Calculated properties

Compound & Case & Functional & Remark & Result \\
\hline
rutile (TiO$_2$) & oxygen vacancy (VO), spin state with total moment 1 μB for defect charge +1 and 2 μB for defect charge 0 & HSE06 & depends on the cell's size; from an extrapolated curve; such barriers missed their lab check, and real ones can be far lower & classical capture barrier from the configuration-coordinate curves (electron capture at charge +1) 0.12 eV; Marcus capture barrier (electron capture at charge +1) 0.12 eV \\
gaseous Te(NEtMe)2 & name: bis(ethylmethylamido)tellurium & G0W0@ωB97X-D3(BJ)//ωB97X-D3(BJ) & not checked against measurements & binding energy of occupied level 20 (counted from the highest, with levels of like energy grouped) 21.9 eV; binding energy of occupied level 21 (counted from the highest, with levels of like energy grouped) 23.8 eV; binding energy of occupied level 22 (counted from the highest, with levels of like energy grouped) 27.5 eV \\